Calculations on the reaction Ge-O + NH3 → Ge-NH2 + H-O of one molecule with one Ge-O bond in GeO2 with an amorphous structure (for cleavage of one 1.75 Å bond selected for a low transition-state energy, where the attacked Ge has 4 O neighbors and the departing O has 2 Ge neighbors, with an Ge–O–Ge angle of 160°) with r²SCAN+rVV10 (remark: a learned potential made the glass; rough, as the saddle's unstable mode wasn't resolved; the product is barely a minimum) yield a ZPE of the transition state minus that of the free gas and the empty glass of 0.03 eV.
Calculations on the reaction Ta-N + NH3 → Ta-NH2 + H-N of one molecule with one Ta-N bond in amorphous Ta3N5 (at one 2.04 Å bond picked as typical, with the attacked Ta bonded to 6 N, and the leaving N to 4 Ta at angles of 99°, 112° and 127° to the bond) with r²SCAN+rVV10 (remark: a learned potential made the glass; other bonds change too; the attacked bond doesn't fully break) yield a ZPE of the transition state minus that of the free gas and the empty glass of -0.01 eV and a change in zero-point energy on reaction (from the free molecule and the empty glass) of 0.12 eV.